{"compound": "AgAlHfPd", "space_group": "F-43m", "system": "pressure: 10 GPa", "method": "PBEsol", "density of states within about 0.2 eV of the Fermi level [states/eV per atom]": 0.373, "mean Fermi velocity [10⁵ m/s]": 5.289}
{"compound": "AlHfRhRu", "space_group": "F-43m", "method": "HLE17", "density of states within about 0.2 eV of the Fermi level [states/eV per atom]": 0.115}
{"compound": "Ru3CuAl2", "space_group": "P3m1", "method": "AM05", "density of states within about 0.2 eV of the Fermi level [states/eV per atom]": 0.878}
{"compound": "CuGeTi2", "space_group": "P4/mmm", "system": "+1% equibiaxial strain in (001)", "method": "PBEsol", "density of states within about 0.2 eV of the Fermi level [states/eV per atom]": 1.002, "mean Fermi velocity [10⁵ m/s]": 2.547, "energy relative to the unstrained cell [meV/atom]": 1.123, "mean in-plane stress, positive in tension [GPa]": 1.123}
{"compound": "CNiTi", "space_group": "P-62m", "method": "LDA+SOC", "density of states within about 0.2 eV of the Fermi level [states/eV per atom]": 0.402}
{"compound": "AgPd", "space_group": "P-6m2", "method": "optB88-vdW", "density of states within about 0.2 eV of the Fermi level [states/eV per atom]": 0.489, "mean Fermi velocity [10⁵ m/s]": 6.536, "Drude plasma energy (mean over directions) [eV]": 6.225, "Drude plasma energy (in the basal plane) [eV]": 6.401, "Drude plasma energy (along c) [eV]": 5.858, "resistivity times mean free path, ρλ (mean over directions) [10⁻¹⁶ Ω m²]": 9.153}
{"compound": "La4N3", "space_group": "Pm-3m", "method": "optB88-vdW", "density of states within about 0.2 eV of the Fermi level [states/eV per atom]": 0.363}
{"compound": "AgNi2Sn", "space_group": "P63/mmc", "system": "in the Ni2InSn lattice", "method": "LDA", "density of states within about 0.2 eV of the Fermi level [states/eV per atom]": 0.629}
{"compound": "Al2Ga3N4P", "space_group": "R3m", "system": "-1% equibiaxial strain in (10-10)", "method": "r2SCAN+D3(BJ)", "density of states within about 0.2 eV of the Fermi level [states/eV per atom]": 0.062, "energy relative to the unstrained cell [meV/atom]": 2.581, "mean in-plane stress, positive in tension [GPa]": -3.446}
{"compound": "La2PdSi3", "space_group": "Pmm2", "system": "+2% equibiaxial strain in (001)", "method": "HSE06", "density of states within about 0.2 eV of the Fermi level [states/eV per atom]": 0.273, "energy relative to the unstrained cell [meV/atom]": 8.624, "mean in-plane stress, positive in tension [GPa]": 3.174}
{"compound": "CuSb2", "space_group": "Pnnm", "method": "LDA", "density of states within about 0.2 eV of the Fermi level [states/eV per atom]": 0.476}
{"compound": "AgCuIn4", "space_group": "P4/mmm", "system": "in the AuAgIn4 lattice", "method": "r2SCAN", "density of states within about 0.2 eV of the Fermi level [states/eV per atom]": 0.367}